Calculated properties

| compound | symmetry | system | theory | softest optical mode frequency at q = 0 (negative if unstable) [cm-1] |
|---|---|---|---|---|
| tetragonal Ni$_2$ReTi$_3$ | #123 | - | DFT (PBEsol) | 100.9 |
| hexagonal CGaOSc | #186 | - | MACE-MPA-0 (machine-learned potential) | 82.81 |
| CsBaSb | P4/nmm | - | PET-OMat-S+D3(BJ) (machine-learned potential) | 37.82 |
| hexagonal CuLaO$_2$ | #194 | - | WC | 31.47 |
| rhombohedral Ag$_3$Na$_3$Sb$_2$ | #166 | uniaxial strain ε = +1% along [0001] | DFT (PBEsol) | 42.47 |
| rhombohedral Al$_3$NiW$_2$ | #166 | - | PET-OMat-S (machine-learned potential) | 97.13 |
| rhombohedral Pb$_3$S$_2$Se$_2$Zn | #160 | - | DFT (r2SCAN) | -30.15 |
| rhombohedral Al$_3$CuTi$_2$ | #166 | - | MACE-MPA-0 (machine-learned potential) | 91.47 |